Computed values

At the r2SCAN+rVV10 level, ScZr₃Sb₂Te₂ (P3̄m1) (nonmagnetic calculation) shows a computed band gap of 0.00 eV. At the r2SCAN meta-GGA level, BaGeSi (P2₁/m) shows a computed band gap of 0.91 eV. According to HSE06 hybrid DFT, (SF₃)(BF₄) (Pnma) has a computed band gap of 7.58 eV. At the DD-r2SCANH with spin-orbit coupling level, Mg₃ZnS₄ (P4̄3m) shows a computed band gap of 5.06 eV.